Simulation summary

Ba2N (R-3m, No. 166) by r²SCAN+D3(BJ) => density ρ 4.600 g/cm3, mean distance to the closest neighbouring atom 2.741 angstrom, a-axis lattice constant 3.985 angstrom, lattice constant c 22.73 angstrom, average nearest-neighbor distance at the 3-coordinate Ba site 2.741 angstrom; vs experimental value: a = 4.029, c = 22.425 Å (293 K)